Computed values

We ran DFT-HSE06 on a vacancy–O defect pair (V_Ga–O_P) in zincblende gallium monophosphide (space group F4̄3m) (charge 0, spin 1, about C3v symmetry, nucleus: P with 4 Ga at 2.36 to 2.39 Å, 3.93 Å from the atom with the most spin, mean of 6 alike) (remark: the isotropic part lacks core polarization) and found that its isotropic ³¹P hyperfine coupling a is 13.7 MHz and its axial ³¹P hyperfine coupling b (A∥ = a + 2b) is 7.87 MHz.